Calculated properties

Compound, System, Functional, Remark, Net Rh growth per cycle (400 °C) [atoms/nm²]
thermal ALD cycle [RhCl(CO)2]2/purge/B2H6/purge for Rh growth on Rh(111), "doses: 10 Pa for 2 s then 100 Pa for 10 s, with 5 s purges", a mean-field microkinetic model on optB88-vdW//rev-vdW-DF2 (worse than guessing on published processes), "this model missed its lab check; the model has no sink for the precursor's carbon, so any that stays limits growth; saturation is unsure, as dense layers rebuild the surface; unlimited, CVD-like growth from an endless supply of gas", 240